First-principles data

| Compound | Symmetry | System | Method | Magnetic moment per atom [μ_B/atom] |
|---|---|---|---|---|
| Rh<sub>2</sub>FeTa<sub>3</sub> | P4/mmm | cell parameters taken from Hf<sub>3</sub>FeRh<sub>2</sub> | DFT (LDA) | 0.2 |